We ran LAK on r2SCAN geometries on F-43m 3C-SiC with Al impurities filling 3.12% of the Si sites (N_Al = 1.5×10²¹ cm⁻³) (periodically repeated neutral dopants, lattice constants fixed at the undoped r2SCAN values, no SOC) (remark: the same calculation in HSE06 missed its lab check) and found that its calculated change in the band gap on doping (between the host-like band edges) is -0.021 eV.
When bulk InAs (F-43m) in which 3.12% of the indium sites are occupied by germanium (impurity density 5.6×10²⁰ cm⁻³) (regular array of uncharged dopant atoms, r2SCAN+rVV10-optimized cell of the undoped host, spin-orbit effects omitted) is calculated with r²SCAN (remark: the same calculation in HSE06 missed its lab check), the calculated change in the band gap on doping (between the host-like band edges) is -0.131 eV.
When GaN:Zn (P6₃mc) with [Zn] = 6.1×10²⁰ cm⁻³ (1.39% of Ga sites) (periodically repeated neutral dopants, lattice constants fixed at the undoped r2SCAN values, no SOC) is calculated with LAK on r2SCAN geometries (remark: the same calculation in HSE06 missed its lab check), the calculated change in the band gap on doping (between the host-like band edges) is -0.066 eV.
We ran r²SCAN on Sn-doped InGaZnO4 (R3m, 6.25% of Zn sites, 7.7×10²⁰ cm⁻³) (layered Ga/Zn ordering, periodically repeated neutral impurities, r2SCAN lattice of the pure host crystal, spin-orbit coupling not included) (remark: not checked against measurements; its carriers just fill a band of the ordered array, and might be free in a random alloy) and found that its calculated change in the band gap on doping (between the host-like band edges) is -0.102 eV.
When Si:Ge (Fd-3m, [Ge] = 9.2×10²⁰ cm⁻³, 1.85% of Si sites) (periodically repeated neutral dopants, lattice constants fixed at the undoped r2SCAN values, no SOC) is calculated with TASK on r2SCAN geometries (remark: the same calculation in HSE06 missed its lab check), the calculated change in the band gap on doping (between the host-like band edges) is -0.006 eV.
When 2H-WSe2 (P63/mmc) with Ta on 3.12% of the W sites (5.0×10²⁰ cm⁻³) (bulk layered crystal, periodic array of neutral dopants, at the undoped r2SCAN+rVV10 lattice, no spin-orbit coupling) is calculated with TASK on r2SCAN+rVV10 geometries (remark: the same calculation in HSE06 missed its lab check), the calculated change in the band gap on doping (between the host-like band edges) is -0.040 eV.
We ran TASK on r2SCAN geometries on SiGe (F-43m) with Ga on 3.12% of the Si sites (7.3×10²⁰ cm⁻³) (ordered alloy, periodic array of neutral dopants, at the undoped r2SCAN lattice, no spin-orbit coupling) (remark: the same calculation in HSE06 missed its lab check) and found that its calculated change in the band gap on doping (between the host-like band edges) is -0.058 eV.
When InAs (space group F-43m) doped with Ga to 1.1×10²¹ cm⁻³ (6.25% substitution of In) (regular array of uncharged dopant atoms, r2SCAN+rVV10-optimized cell of the undoped host, spin-orbit effects omitted) is calculated with r²SCAN (remark: the same calculation in HSE06 missed its lab check), the calculated change in the band gap on doping (between the host-like band edges) is -0.048 eV.